DFT results

* CH3CHI on Rh(111) precovered with C5HF6O2 (hfac) at 1.3 per nm², 1.57 nm² cell, hfac: hexafluoroacetylacetonate: rev-vdW-DF2 smallest bond length between C of the adsorbate and Rh of the surface 2.02 angstrom, smallest bond length between I of the adsorbate and Rh of the surface 2.67 angstrom, longest C-H bond length in the adsorbate 1.11 angstrom, C–C bond distance in the adsorbate 1.51 angstrom, carbon–iodine bond length in the adsorbate 2.29 angstrom